| compound | symmetry | functional | compression modulus [GPa] |
|---|---|---|---|
| WScO4 | Cmmm | r²SCAN+U | 218 |
| K2PbO6H6 | R-3 | r²SCAN+rVV10 | 42 |
| SnZrTe | P4/nmm | r2SCAN meta-GGA | 88 |
| La2CsPS2 | P63/mmc | r²SCAN+rVV10 | 50 |
| In2Na4Te3 | R-3m | r²SCAN+rVV10 | 24 |
| Nd2CuGa3 | P6/mmm | r2SCAN meta-GGA | 74 |
| spinel Co2ZnO4 | - | r²SCAN+U | 229 |
| GeTaSe2 | P-6m2 | r²SCAN+rVV10 | 73 |
| FeMnCo2S4 | I-4 | r2SCAN meta-GGA | 66 |
| CsRb2As2Cl9 | P-3m1 | r²SCAN+rVV10 | 19 |
| RuAsP3 | P1 | r²SCAN+rVV10 | 150 |
| SnSi2O5 | P21/c | r2SCAN meta-GGA | 21 |
| Ta4Ti9NaNS25 | P3 | r2SCAN meta-GGA | 23 |
| Sc2S3 | Fddd | r²SCAN+rVV10 | 64 |
| Ta2Hf4K3N9 | C2/m | r2SCAN meta-GGA | 139 |
| Ga4La3Ca | Pmmn | r²SCAN+rVV10 | 46 |
| Sr6NaO6F | P1 | GGA-PBEsol | 79 |
| BaAsO3 | P21/c | r2SCAN meta-GGA | 35 |
| Bi2InRh3 | P6/mmm | r²SCAN+rVV10 | 133 |
| MgHg2ZnSe4 | I-42m | r²SCAN+rVV10 | 56 |
| Hf17Te18 | P4mm | r²SCAN+D3 | 50 |
| Ni3RuPt2 | C2/m | r2SCAN meta-GGA | 232 |
| Sr4As2O | P4/nmm | r2SCAN meta-GGA | 43 |
| Zr13Te18 | P-31m | r²SCAN+D3 | 50 |